Computed values

LDA predicts that a substitutional Pb impurity at the Ti site (Pb_Ti) in CaTi2O4 [Cmcm] (1 of 12 replaced) has an average DOS within approximately ±0.4 eV of the Fermi level of 0.429 states/eV per atom.
r²SCAN+rVV10 predicts that Ta4Nb5 [P-3m1] has an average DOS within approximately ±0.4 eV of the Fermi level of 1.326 states/eV per atom.
PBEsol gives a neutral Ca vacancy defect (Vac_Ca) in CaCu2Ga3 [P6/mmm] (36 atoms/cell) an average DOS within approximately ±0.4 eV of the Fermi level of 0.309 states/eV per atom.
BEEF-vdW gives TaNb2WCo8 [P3m1] an average DOS within approximately ±0.4 eV of the Fermi level of 1.515 states/eV per atom.